Computed values

1. Au2BiAsO8 [C2], +3% strain along the [100] axis, no transverse cell relaxation: PBE hole mass (harmonic mean over directions) 4.118 m_e, energy relative to the unstrained cell 2.858 meV/atom, uniaxial stress, positive in tension 2.111 GPa
2. AlTaO4 [C2/m]: PBE hole mass (harmonic mean over directions) 2.815 m_e
3. Si2GeO6 [C222], ε_[100] = +2%, uniaxial: PBEsol (remark: doubtful) hole mass (harmonic mean over directions) 2.801 m_e
4. KLuS2 (potassium lutetium sulfide) [R-3m], at 2 GPa: r2SCAN hole mass (harmonic mean over directions) 0.516 m_e